DFT results

## SnHfO3 [Pm-3m], at 3 GPa
DFT (PBEsol) results
a-axis length: 4.073 Å
ρ_calc: 8.486 g cm⁻³
mean nearest-neighbour distance: 2.205 Å
shortest Hf–X distance (X in the first shell): 2.036 Å
longest Hf bond length in the first coordination shell: 2.036 Å
change in cell volume: -1.579 %

## Al₈P₄Sb₃As [R3m]
DFT-LDA results
calculated smallest direct gap: 0.502 eV

## ScGa₂AlN₄ [Pm]
DFT-LDA results
atomic volume: 11.5 Å^3/atom

## rock salt magnesium monosulfide
r2SCAN meta-GGA results
G_VRH: 58.45 GPa
E_VRH: 142.8 GPa
elastic constant C11: 158.2 GPa
elastic constant C12: 49.09 GPa
elastic constant C44: 61.20 GPa

## Cu₂GaScO₄ [P3̄m1]
MACE-MPA-0 (machine-learned potential) results
lowest ω_opt(Γ) (< 0 if imaginary): 51.17 cm⁻¹

## Hf₄Zr₂C₃N₃ [Cm], -1.2% (010) biaxial strain
DFT (PBE) results
calculated band gap: 0.00 eV

## Ga₂NCl, two-dimensional (2D) nanosheet
DFT (PBE) results
electron effective mass: 0.28 m_0

## In₃GaAs₄ [Pmm2], +2% (001) biaxial strain
DFT (PBEsol) results
a-axis length: 4.310 Å
length of lattice vector b: 8.644 Å
cell length c: 5.839 Å
ρ_calc: 5.449 g cm⁻³
mean nearest-neighbour distance: 2.566 Å
shortest Ga–X distance (X in the first shell): 2.490 Å